1. cubic Ti3FeCo2N (Fd-3m, #227): r2SCAN E_form -0.79 eV per atom
2. ZrCo5 (F-43m), double counting: fixed, bands: pbesol, kelvin: 600: PBEsol+DMFT at 600 K with a fixed double counting spectral weight on magnetic ions normalised to the total at the poorer edge of the DMFT energy gap, assigned 0 if there is no gap or a broad band sets it 0.00 %
3. triclinic TiTaO3 (P1, #1): r2SCAN+U magnetic moment per atom 0.01 μ_B/atom
4. monoclinic LaNbF7 (P2_1/c, #14): r2SCAN+rVV10 density 5.07 g/cc, formation energy ΔE_cp relative to the most competing phases 48 meV atom⁻¹, cohesive energy 5.71 eV per atom
5. monoclinic SrFeSi2O6 (P2_1/c, #14): r2SCAN+U density 4.15 g/cc, formation energy ΔE_cp relative to the most competing phases -3 meV atom⁻¹
6. trigonal W3SiN5 (P-3, #147): r2SCAN+rVV10 density 11.58 g/cc, formation energy ΔE_cp relative to the most competing phases 3 meV atom⁻¹, cohesive energy 6.80 eV per atom, electronic density of states at the Fermi level N(E_F) 0.03 per eV per atom
7. monoclinic KCN (potassium cyanide) (C2/m, #12): r2SCAN, harmonic r2SCAN wavenumber of the lowest Γ-point optical phonon (negative when imaginary) -86 cm^-1, highest q = 0 phonon frequency from the analytic part of the r2SCAN dynamical matrix 2195 cm^-1, lowest cell-doubling phonon frequency (r2SCAN, negative if imaginary) -107 cm^-1, wavenumber of the largest imaginary mode at the r²SCAN level (written as negative, 0 if absent) -107 cm^-1, highest r2SCAN phonon frequency 2276 cm^-1
8. FrBiPo2 (R-3m): r2SCAN+rVV10 magnetic moment per atom 0.00 μ_B/atom